Task: estimate the r²SCAN result for C on O's site next to La on Hf's site in monoclinic HfO2 in P21/c (charge -1, on the O site with 4 Hf at 2.14 to 2.25 Å, atom: Hf with 6 O at 2.02 to 2.38 Å and 1 C at 2.09 Å, 2.1 Å from the defect).
Answer: QTAIM atomic charge of Hf in the ground state 2.47 e and defect-induced change in the Bader charge on hafnium -0.18 e